single gas-phase pair of neutral Co and Pt atoms, lowest electronic state found, head-on collision, vs. center-of-mass energy by scalar-relativistic LDA (remark: not checked against measurements; lacks spin-orbit coupling, which matters here) -> r_min at 1 eV 1.634 angstrom, r_min at 3 eV 1.583 angstrom, r_min at 10 eV 1.466 angstrom, r_min at 30 eV 1.297 angstrom, r_min at 100 eV 1.071 angstrom
an isolated pair of neutral Ga and Ag atoms, lowest electronic state found, head-on collision, by centre-of-mass energy by scalar-relativistic Hartree-Fock (remark: not checked against measurements) -> r_min at 1000 eV 0.625 angstrom, r_min at 3000 eV 0.4531 angstrom
single gas-phase pair of neutral Be and Pd atoms, lowest electronic state found, head-on collision, vs. center-of-mass energy by scalar-relativistic CCSD(T) (remark: not checked against measurements) -> r_min at 1 eV 1.424 angstrom, r_min at 3 eV 1.341 angstrom, r_min at 10 eV 1.181 angstrom, r_min at 30 eV 0.991 angstrom, r_min at 100 eV 0.763 angstrom, r_min at 300 eV 0.549 angstrom
single gas-phase pair of neutral Zn and Pt atoms, lowest electronic state found, head-on collision, vs. center-of-mass energy by scalar-relativistic ωB97M-V (remark: not checked against measurements) -> r_min at 300 eV 0.888 angstrom, r_min at 1000 eV 0.663 angstrom, r_min at 3000 eV 0.4898 angstrom
single gas-phase pair of neutral As and Xe atoms, lowest electronic state found, head-on collision, vs. center-of-mass energy by scalar-relativistic Hartree-Fock (remark: not checked against measurements) -> r_min at 1000 eV 0.675 angstrom, r_min at 3000 eV 0.4743 angstrom
an isolated pair of neutral C and As atoms, lowest electronic state found, head-on collision, by centre-of-mass energy by scalar-relativistic CCSD(T) (remark: not checked against measurements) -> r_min at 1 eV 1.314 angstrom, r_min at 3 eV 1.269 angstrom, r_min at 10 eV 1.165 angstrom, r_min at 30 eV 1.006 angstrom, r_min at 100 eV 0.770 angstrom, r_min at 300 eV 0.556 angstrom
single gas-phase pair of neutral C and Ta atoms, lowest electronic state found, head-on collision, vs. center-of-mass energy by scalar-relativistic LDA (remark: not checked against measurements) -> r_min at 300 eV 0.635 angstrom, r_min at 1000 eV 0.4362 angstrom, r_min at 3000 eV 0.290 angstrom
an isolated pair of neutral Ge and Xe atoms, lowest electronic state found, head-on collision, by centre-of-mass energy by scalar-relativistic ωB97M-V (remark: not checked against measurements) -> r_min at 1000 eV 0.665 angstrom, r_min at 3000 eV 0.4695 angstrom
isolated neutral K–K atom pair, lowest electronic state found, head-on collision, vs. center-of-mass energy by scalar-relativistic PBE0 (remark: not checked against measurements) -> r_min at 1 eV 2.446 angstrom, r_min at 3 eV 2.085 angstrom, r_min at 10 eV 1.707 angstrom, r_min at 30 eV 1.364 angstrom, r_min at 100 eV 0.990 angstrom, r_min at 300 eV 0.728 angstrom
single gas-phase pair of neutral Ni and Bi atoms, lowest electronic state found, head-on collision, vs. center-of-mass energy by scalar-relativistic ωB97M-V (remark: not checked against measurements; lacks spin-orbit coupling, which matters here) -> r_min at 1 eV 1.932 angstrom, r_min at 3 eV 1.830 angstrom, r_min at 10 eV 1.637 angstrom, r_min at 30 eV 1.410 angstrom, r_min at 100 eV 1.147 angstrom, r_min at 300 eV 0.909 angstrom
single gas-phase pair of neutral Ne and Kr atoms, lowest electronic state found, head-on collision, vs. center-of-mass energy by scalar-relativistic CCSD(T) (remark: the same calculation in r2SCAN missed its lab check on noble gases' repulsion below 80 eV) -> r_min at 1000 eV 0.4516 angstrom, r_min at 3000 eV 0.2956 angstrom
an isolated pair of neutral Mg and Si atoms, lowest electronic state found, head-on collision, by centre-of-mass energy by scalar-relativistic r2SCAN (remark: not checked against measurements) -> r_min at 1 eV 1.899 angstrom, r_min at 3 eV 1.751 angstrom, r_min at 10 eV 1.472 angstrom, r_min at 30 eV 1.120 angstrom, r_min at 100 eV 0.808 angstrom, r_min at 300 eV 0.593 angstrom